DFT results

We ran PET-MAD-S 1.6 (machine-learned potential) on the (101) surface of Nb2Rh (I4/mcm) (10.0 Å film) and found that its surface energy per unit area is 2.40 J m-2.

We ran rev-vdW-DF2 on the (100) face of Cd2SrGe2 (I4/mmm, No. 139) (8.9 Å film) and found that its near-Fermi-level density of states (DOS, window half-width ≈ 0.2 eV) is 0.470 states/eV per atom.

We ran hybrid DFT (HSE06) on a gallium-on-silicon substitution (site 1 of 2) in WNb3Si2C6 (P3m1, No. 156) (1 in 6) and found that its substitution energy is 0.46 eV.

When the (100) face of Pt2HfMgSr (I-4m2, No. 119) (8.7 Å film) is calculated with PET-OMAD-S (machine-learned potential), the surface energy per unit area is 1.13 J m-2.

When Bi substituting for As in BaHfAs2O8 (P-3) (16.7% Bi) is calculated with hybrid DFT (HSE06), the calculated maximum gap around the Fermi energy is 3.805 eV and the calculated E_gap (HOMO-LUMO) is 3.805 eV.

We ran r2SCAN+rVV10 on the (101) surface of Ti2Fe (I4/mmm) (8.4 Å film) and found that its vacuum work function is 3.28 eV.

We ran hybrid DFT (HSE06) on the (101) face of ZnAu2At4 (I-42m, No. 121) (11.4 Å film) and found that its calculated direct gap Eg,dir is 1.894 eV.

When a magnesium-on-zinc substitution in Zn3BaP3 (Pm-3n, No. 223) (1 in 12) is calculated with r2SCAN+SOC, the near-Fermi-level density of states (DOS, window half-width ≈ 0.4 eV) is 0.182 states/eV per atom.

We ran DFT (r2SCAN) on a tin-on-titanium substitution in L12 Pt3Ti (12.5% Sn) and found that its near-Fermi-level density of states (DOS, window half-width ≈ 0.4 eV) is 0.597 states/eV per atom.

When the (001) surface of Nb2Sn (I4/mmm) (9.1 Å film) is calculated with MVS, the near-Fermi-level density of states (DOS, window half-width ≈ 0.2 eV) is 0.830 states/eV per atom.

We ran PET-OMAD-S (machine-learned potential) on RhAsP (P21/c) and found that its shear modulus (VRH average) is 85.93 GPa, its isotropic Young's modulus in the Voigt–Reuss–Hill (VRH) scheme is 216.2 GPa, its Poisson's ratio (Voigt–Reuss–Hill average) is 0.258, its polycrystalline longitudinal sound velocity is 6.047 km/s, its aggregate shear-wave velocity VS is 3.452 km/s and its Debye temperature from elastic constants is 453.0 K.

We ran hybrid DFT (HSE06) on the (010) face of Pt2Ti (Immm, No. 71) (9.4 Å film) and found that its near-Fermi-level density of states (DOS, window half-width ≈ 0.2 eV) is 0.653 states/eV per atom.

We ran DFT (r2SCAN) on the (010) face of Ni3Pt2Co (Cm, No. 8) (3.9 Å film) and found that its near-Fermi-level density of states (DOS, window half-width ≈ 0.2 eV) is 0.752 states/eV per atom, its spin polarisation near the Fermi level is -47.01 % and its highest spin magnetic moment among all atomic sites is 2.220 μB.

When Ta3Zr2C5 (C2/m, No. 12) is calculated with DFT (r2SCAN), the lattice parameter a is 5.570 Å, the lattice constant b is 3.216 Å and the unit-cell parameter c is 13.31 Å.

When a gallium-on-zinc substitution (site 2 of 3) in Zn5SeTe4 (I-4m2, No. 119) (1 in 15) is calculated with optB88-vdW, the calculated maximum gap around the Fermi energy is 0.748 eV and the calculated E_gap (HOMO-LUMO) is 0.000 eV.

When Ba2Pt2InSnGe4 (P4mm) is calculated with rev-vdW-DF2, the near-Fermi-level density of states (DOS, window half-width ≈ 0.4 eV) is 0.358 states/eV per atom.

We ran DFT (r2SCAN) on a carbon-on-nitrogen substitution (site 3 of 4) in Al3Ga2N4P (R3m, No. 160) (1 in 12) and found that its substitution energy is 1.66 eV.

When the (001) face of AlSiP3 (Pnma, No. 62) (6.1 Å film) is calculated with WC, the EA is 3.84 eV.

We ran r2SCAN+SOC on the (001) face of Zn5CuHf6 (Immm, No. 71) (6.9 Å film) and found that its vacuum work function is 4.43 eV.

When the (11-20) surface of VMoC (P3m1) (5.9 Å film) is calculated with HSEsol, the near-Fermi-level density of states (DOS, window half-width ≈ 0.2 eV) is 0.460 states/eV per atom.

When the (001) face of WCa2O5 (C2, No. 5) (5.4 Å film) is calculated with hybrid DFT (HSE06), the calculated band gap Eg is 4.81 eV.

We ran DFT (PBEsol) on neutral antisite silver on the gold sublattice (site 1 of 3) in Ga3AgAu4Sr2 (C222, No. 21) (30-atom cell, from the pure elements) and found that its E_f is 0.54 eV.

When a bismuth-on-calcium substitution in Mn2CaBaO5 (P4/mmm, No. 123) (1 in 4) is calculated with PBEsol+DMFT (remark: not the ground state), the maximum long-time d-shell magnetic moment in the paramagnetic phase is 3.959 μB and the max. instantaneous d moment is 4.056 μB.

When the (100) face of CuBa2Ge2O7 (P-42_1m, No. 113) (4.2 Å film) is calculated with DFT (PBEsol), the E_vac − E_VBM is 4.64 eV.